Calculated properties

At the r2SCAN+rVV10 level, the neutral Mo_{Pt} defect in PtCrMo2N (space group P4/mmm) (30-atom simulation cell) (remark: doubtful) shows an average DOS within approximately ±0.4 eV of the Fermi level of 0.662 states/eV per atom, a spin polarization around the Fermi energy of -4.83 %, a total magnetization of the cell of 7.763 μB and a highest spin moment of any atom of 2.357 μB. According to rev-vdW-DF2, Cu3Au-type Cu3Pt has an average DOS within approximately ±0.4 eV of the Fermi level of 0.498 states/eV per atom.